First-principles data

Compound	Symmetry	Case	Theory	Remark	Result
LuOsB2	Pnma	r2SCAN cell and atomic positions, with c > a > b	LAK + Boltzmann transport with a constant mean free path	the same calculation in r2SCAN missed its lab check; a component's sign depends on the scattering that is assumed	ordinary weak-field Hall coefficient at 295 K (negative if electron-like) (field along a) -12.8 ×10⁻¹⁰ m³/C; ordinary weak-field Hall coefficient at 295 K (negative if electron-like) (field along b) 8.58 ×10⁻¹⁰ m³/C; ordinary weak-field Hall coefficient at 295 K (negative if electron-like) (field along c) 1.30 ×10⁻¹⁰ m³/C; ordinary weak-field Hall coefficient at 295 K (negative if electron-like) (averaged over directions) -0.962 ×10⁻¹⁰ m³/C
free-standing α-Al2O3(11-20) slab (corundum, R-3c) with 6 cation layers	-	indexed in a 4.8 × 4.8 × 13.0 Å basis, double-sided H2O adsorption, 5 per side per 36 Å² cell	r2SCAN+rVV10	this method missed its lab check	surface energy (mean of both faces, relative to the crystal and free H2O at 0 K) -0.8 J/m²; energy change from the bare film (per H2O taken up, negative if favorable) -1.495 eV
exchange of ligands between MoOCl3(g) and SiH3N(CH3)2(g) producing MoO(N(CH3)2)Cl2(g) and SiH3Cl(g)	-	-	ωB97M-V//ωB97X-D3(BJ)	not checked against measurements	activation enthalpy at 298 K (from separated reactants, doublet path) -31.1 kJ/mol
gaseous Nb(O)H⁺	-	doublet, cation of: hydridooxoniobium	ωB97X-D3(BJ)	-	Hirshfeld charge on the Nb atom 1.33 e; Hirshfeld charge on the O atom -0.23 e; Hirshfeld charge on the H atom -0.09 e; Hirshfeld spin population on the Nb atom 1.03; Hirshfeld spin population on the O atom -0.04; Hirshfeld spin population on the H atom 0.02
wurtzite AlN alloyed with Ga and Y at 12.5% and 12.5% of the cation sites, respectively	-	zero pressure, one Al36Ga6Y6N48 SQS, single-domain state	DFT (PBEsol)	not checked against measurements	elastic constant C11 307 GPa; elastic constant C12 133 GPa; elastic constant C13 117 GPa; elastic constant C33 283 GPa; elastic constant C44 88 GPa
structural model 2 of the SiO2 film on Si3N4	-	Si dangling bond (backed by three N) (charge -1; 2.5 Å into the amorphous Si3N4 from the interface; nearest its centre are Si at 0.0 Å, N at 1.8 Å and N at 1.9 Å) in a stack	PBEsol on HSE06 geometries	atoms' shifts narrowly missed their lab check; one small model of the interface	initial-state Si 2p binding-energy shift caused by the defect (one atom 0.0 Å from the defect's centre) -1.87 eV; initial-state N 1s binding-energy shift caused by the defect (one atom 1.8 Å from the defect's centre) -1.05 eV; initial-state N 1s binding-energy shift caused by the defect (one atom 1.9 Å from the defect's centre) -1.22 eV; initial-state N 1s binding-energy shift caused by the defect (one atom 2.0 Å from the defect's centre) -1.26 eV; initial-state O 1s binding-energy shift caused by the defect (one atom 2.5 Å from the defect's centre) -1.12 eV; initial-state Si 2p binding-energy shift caused by the defect (one atom 2.7 Å from the defect's centre) -0.83 eV
monoclinic P21/c HfO2 co-doped with Y (6.25%) and Ta (6.25%) on the cation sublattice	-	lattice-matched to the polar phase's (001) plane under 0% biaxial strain, own minimum-energy orientation, cation disorder from a single Hf28Y2Ta2O64 SQS	HSE06 on r2SCAN+rVV10 geometries	not checked against measurements	computed band gap (counting any defect levels) 5.3 eV
TaAs	I41md	free-standing 0.43 nm diameter [110] nanowire, 4 atoms per repeat, as Ta2As2	PBEsol on rescaled r2SCAN geometries	-	density of states at the Fermi level 0.628 states/(eV atom)
a-WO3 with 4.1 OH/nm² (W native oxide model)	-	reaction Hacac → acac* + H* (by O-H scission; Hacac = acetylacetone (enol)), 1.46 nm² supercell, gas pressure 10 Pa	transition-state theory on optB88-vdW//r2SCAN+rVV10	r2SCAN+rVV10 missed its lab check on sticking probabilities; from a constrained structure, not a true saddle; one patch of a glass that a learned potential made; the product can fall back, so it assumes a further step that takes 1 s; with estimated vibrations	log10 of the net rate per site in s⁻¹, ignoring competing reactions (150 °C) 0.2; log10 of the net rate per site in s⁻¹, ignoring competing reactions (250 °C) -2.7; log10 of the net rate per site in s⁻¹, ignoring competing reactions (350 °C) -4.6; log10 of the net rate per site in s⁻¹, ignoring competing reactions (450 °C) -6.0
aqueous [Au(NH2OH)(H2O)]⁺	-	linear, singlet, ligand bound by 1 amine N, protonated at O on N; ligand, in any protonation state: hydroxylamine	ωB97M-V/SMD//B3LYP-D4 with no outer waters	-	intrinsic atomic orbital charge on Au 0.55 e; intrinsic atomic orbital charge on the NH2OH ligand 0.26 e; intrinsic atomic orbital charge on the water ligand 0.19 e; intrinsic atomic orbital charge on the most positive H 0.455 e
gaseous SiMe2(OH)	-	name: hydroxodimethylsilicon	r2SCAN-D4//ωB97X-D3(BJ)	not checked against measurements	vertical ionization energy 7.42 eV; adiabatic ionization energy 6.26 eV; vertical electron affinity 0.15 eV; adiabatic electron affinity 0.74 eV; anion vertical detachment energy 1.30 eV
gas-phase dissociation ZnMe2(NH3)⁺ → ZnMe(NH3)⁺ + CH3	-	-	ωB97M-V//ωB97X-D3(BJ)	not checked against measurements	dissociation energy at 0 K 0.40 eV